Computed values

## CoVAsO6 (space group Cc)
HSE results
calculated energy gap: 2.78 eV

## Zn2GeSiN4 (space group Pc, monoclinic)
revPBE+D3(BJ) results
calculated energy gap: 2.85 eV

## GeSiO4 (space group Cmmm), +1.6% biaxial strain in the (001) plane
HSE06@PBE results
calculated energy gap: 4.83 eV

## Hf8Al2C3N3 (space group P3m1, trigonal)
GGA-PBE results
calculated energy gap: 0.00 eV